Within DFT-r2SCAN, an O atom (bonded to 3 Ga and 1 Zn; 3.79 Å from the defect) at interstitial H (charge +1; as a hydroxyl; nearest metals Ga at 2.3 Å, Zn at 2.6 Å, Zn at 2.6 Å, Ga at 3.1 Å and Zn at 3.1 Å) in amorphous Ga-Zn oxide (Ga:Zn = 2:1) (remark: not checked against measurements; a learned potential made the glass; without the cell's charged background, about 0.2 eV higher per unit of positive charge; with the core hole its sign may differ) is found to have an initial-state contribution to the O 1s binding energy shift from the average over O atoms in the defect-free film of 0.91 eV and an initial-state O 1s core-level binding energy shift relative to the same atom in the defect-free structure of -0.29 eV. Within DFT-r2SCAN, an O atom (bonded to 3 Ga; to 1 In and 3 Ga without the defect; 3.31 Å from the defect) at an O vacancy (charge +2; the missing O was bonded to 3 Ga; nearest metals Ga at 1.6 Å, Ga at 2.0 Å, Ga at 2.1 Å, In at 2.9 Å and Ga at 3.6 Å) in amorphous indium gallium oxide with an atomic In:Ga ratio of 1:5 (remark: not checked against measurements; a learned potential made the glass; without the cell's charged background, about 0.2 eV higher per unit of positive charge; with the core hole its sign may differ) is found to have an initial-state contribution to the O 1s binding energy shift from the average over O atoms in the defect-free film of 0.90 eV and an initial-state O 1s core-level binding energy shift relative to the same atom in the defect-free structure of 0.47 eV. Within DFT-r2SCAN, an O atom (bonded to 1 In, 1 Ga and 2 Zn; 3.90 Å from the defect) at interstitial H (charge -1; as a hydroxyl; nearest metals Ga at 2.6 Å, Ga at 2.6 Å, Ga at 2.8 Å, Ga at 3.4 Å and Zn at 3.4 Å) in a-InGaZnO (In:Ga:Zn = 2:3:1) (remark: not checked against measurements; a learned potential made the glass; it may ionize in a larger cell; metals trap two of the electrons, and in HSE06 such forms are almost never as stable as charge +1; without the cell's charged background, about 0.2 eV higher per unit of positive charge; with the core hole its sign may differ) is found to have an initial-state contribution to the O 1s binding energy shift from the average over O atoms in the defect-free film of -0.16 eV and an initial-state O 1s core-level binding energy shift relative to the same atom in the defect-free structure of -0.02 eV. An O atom (bonded to 2 In and 1 Ga; 3.98 Å from the defect) at an O vacancy holding one H (charge -1; as H on metal; the missing O was bonded to 3 In and 1 Ga; nearest metals Ga at 1.8 Å, In at 2.2 Å, In at 2.4 Å, In at 2.5 Å and Ga at 3.4 Å) in a-InGaZnO (In:Ga:Zn = 2:1:2) was studied in DFT-r2SCAN (remark: not checked against measurements; a learned potential made the glass; it may ionize in a larger cell; metals trap two of the electrons, and in HSE06 such forms are almost never as stable as charge +1; without the cell's charged background, about 0.2 eV higher per unit of positive charge; with the core hole its sign may differ), where its initial-state contribution to the O 1s binding energy shift from the average over O atoms in the defect-free film equals -0.36 eV and its initial-state O 1s core-level binding energy shift relative to the same atom in the defect-free structure equals 0.15 eV. Within DFT-r2SCAN, an O atom (bonded to 1 In and 3 Zn; 3.34 Å from the defect) at an O vacancy (charge 0; the missing O was bonded to 1 Ga and 3 Zn; nearest metals Ga at 1.4 Å, Zn at 1.7 Å, Zn at 1.8 Å, Zn at 2.5 Å and Zn at 3.5 Å) in a-InGaZnO (In:Ga:Zn = 1:3:6) (remark: not checked against measurements; a learned potential made the glass; with the core hole its sign may differ) is found to have an initial-state contribution to the O 1s binding energy shift from the average over O atoms in the defect-free film of -0.22 eV and an initial-state O 1s core-level binding energy shift relative to the same atom in the defect-free structure of 0.07 eV. An O atom (bonded to 3 In; 3.62 Å from the defect) at an O vacancy (charge +2; the missing O was bonded to 2 In and 1 Ga; nearest metals Ga at 2.1 Å, In at 2.3 Å, In at 2.4 Å, In at 3.4 Å and In at 3.6 Å) in amorphous indium gallium oxide with an atomic In:Ga ratio of 2:1 was studied in DFT-r2SCAN (remark: not checked against measurements; a learned potential made the glass; without the cell's charged background, about 0.2 eV higher per unit of positive charge; with the core hole its sign may differ), where its initial-state contribution to the O 1s binding energy shift from the average over O atoms in the defect-free film equals -0.45 eV and its initial-state O 1s core-level binding energy shift relative to the same atom in the defect-free structure equals 0.19 eV. An O atom (bonded to 2 In and 2 Ga; 3.24 Å from the defect) at an O vacancy holding one H (charge +1; as H on metal; the missing O was bonded to 3 In and 1 Ga; nearest metals In at 2.1 Å, Ga at 2.2 Å, In at 2.2 Å, In at 2.5 Å and In at 3.4 Å) in amorphous indium gallium oxide with an atomic In:Ga ratio of 3:1 was studied in DFT-r2SCAN (remark: not checked against measurements; a learned potential made the glass; without the cell's charged background, about 0.2 eV higher per unit of positive charge; with the core hole its sign may differ), where its initial-state contribution to the O 1s binding energy shift from the average over O atoms in the defect-free film equals -0.18 eV and its initial-state O 1s core-level binding energy shift relative to the same atom in the defect-free structure equals 0.21 eV. Within DFT-r2SCAN, an O atom (bonded to 3 In and 1 Zn; 2.98 Å from the defect) at interstitial H (charge +1; as a hydroxyl; nearest metals Zn at 2.2 Å, In at 2.6 Å, In at 2.7 Å, In at 2.7 Å and In at 2.9 Å) in amorphous indium zinc oxide with an atomic In:Zn ratio of 1:1 (remark: not checked against measurements; a learned potential made the glass; without the cell's charged background, about 0.2 eV higher per unit of positive charge; with the core hole its sign may differ) is found to have an initial-state contribution to the O 1s binding energy shift from the average over O atoms in the defect-free film of 0.20 eV and an initial-state O 1s core-level binding energy shift relative to the same atom in the defect-free structure of -0.14 eV.